{"compound": "ZnNaSeH", "space_group": "R-3m", "method": "DSH", "calculated band gap [eV]": 4.27}
{"compound": "Sc2Te3", "space_group": "C2/c", "method": "DFT-PBEsol", "density of states within about 0.2 eV of the Fermi level [states/eV per atom]": 0.079}